Calculated properties

crystal	symmetry	system	theory	remark	result
SnFe₂Si₃	I4mm	-	r2SCAN meta-GGA	-	electronic DOS in a window of about ±0.4 eV centered on the Fermi energy 0.428 states/eV per atom; spin polarisation of the electronic states near the Fermi level -5.58 %; maximum phonon frequency at Γ (simulation cell) 468.2 cm^-1; max. atomic spin moment m_s 1.234 μ_B; E_mix (ref. FeSi₂ and FeSn₂, both P4/mmm) 149.5 meV per atom
NiPt₂Nb	C2/m	-	DFT-LDA	-	electronic DOS in a window of about ±0.4 eV centered on the Fermi energy 1.174 states/eV per atom; max. atomic spin moment m_s 0.000 μ_B
Nb2Mn	I4/mcm	-	PBEsol+SOC	-	electronic DOS in a window of about ±0.4 eV centered on the Fermi energy 1.329 states/eV per atom; max. atomic spin moment m_s 1.034 μ_B; magnitude of the largest atomic orbital magnetic moment 0.019 μ_B
TiW₃Si₈	P4/mmm	-	r2SCAN meta-GGA	-	electronic DOS in a window of about ±0.4 eV centered on the Fermi energy 0.204 states/eV per atom
NiPd3Ag	C2/c	-	DFT (PBEsol)	doubtful: it relaxed to a cell whose proportions differ from the given one's by over 8%	electronic DOS in a window of about ±0.4 eV centered on the Fermi energy 1.330 states/eV per atom; spin polarisation of the electronic states near the Fermi level -41.91 %; G_H 55.67 GPa; polycrystalline Young's modulus (Hill) 151.6 GPa; maximum phonon frequency at Γ (simulation cell) 241.3 cm^-1; max. atomic spin moment m_s 0.824 μ_B
Pt₆Co₂FeHf₃	C2/m	-	HSE06 hybrid DFT	-	electronic DOS in a window of about ±0.4 eV centered on the Fermi energy 0.323 states/eV per atom; spin polarisation of the electronic states near the Fermi level 2.03 %; max. atomic spin moment m_s 3.174 μ_B
Ga₃Au₃SSe₅	Cm	on the lattice of In3Ga3SSe5	r2SCAN+D3(BJ)	-	electronic DOS in a window of about ±0.4 eV centered on the Fermi energy 0.293 states/eV per atom
Fe₃YLa₂Si₆	C2/m	-	WC	-	electronic DOS in a window of about ±0.4 eV centered on the Fermi energy 0.745 states/eV per atom
Y2TiAl9	P-3m1	-	r2SCAN meta-GGA	-	electronic DOS in a window of about ±0.4 eV centered on the Fermi energy 0.309 states/eV per atom; G_H 69.77 GPa; polycrystalline Young's modulus (Hill) 166.1 GPa; maximum phonon frequency at Γ (simulation cell) 339.6 cm^-1; E_mix (ref. YAl₃ and TiAl₃, both Pm3̄m) 23.81 meV per atom; ν_H 0.191
HgCd₅S₄Se₂	P3̄m1	-	DFT (PBEsol)	doubtful	electronic DOS in a window of about ±0.4 eV centered on the Fermi energy 0.291 states/eV per atom
AlZnY₂	Immm	-	DFT-LDA	-	electronic DOS in a window of about ±0.4 eV centered on the Fermi energy 0.663 states/eV per atom
PdCoSi	P4/nmm	-	r2SCAN+rVV10	-	electronic DOS in a window of about ±0.4 eV centered on the Fermi energy 0.792 states/eV per atom
Al₉LaSc₂	R3̄m	-	OFR2	-	electronic DOS in a window of about ±0.4 eV centered on the Fermi energy 0.518 states/eV per atom
Nb2Ag	C2/m	-	rev-vdW-DF2	-	electronic DOS in a window of about ±0.4 eV centered on the Fermi energy 0.701 states/eV per atom
InAgTeSe	P1	-	r2SCAN meta-GGA	-	electronic DOS in a window of about ±0.4 eV centered on the Fermi energy 0.284 states/eV per atom; G_H 19.39 GPa; polycrystalline Young's modulus (Hill) 50.79 GPa; maximum phonon frequency at Γ (simulation cell) 161.0 cm^-1; E_mix (ref. AgInSe₂ and AgInTe₂, both R3̄m) 11.84 meV per atom; ν_H 0.310
La3SbAs2	Immm	-	v2-sregTM	-	electronic DOS in a window of about ±0.4 eV centered on the Fermi energy 0.149 states/eV per atom